(100) BiSO surface [I4/mmm, no. 139], 3.9 Å thick layer; PBEsol; CBM depth below vacuum 3.59 eV